Calculated properties

At the r2SCAN meta-GGA level, hcp Ru (213̄1) twin boundary, C segregant (solute swapped for a Ru atom 1.4 Å from the plane of the boundary, one per 0.93 nm² of boundary area) (remark: this method missed its lab check) shows an energy change on moving the solute from an interstitial site in bulk Ru to the segregation site of -0.29 eV.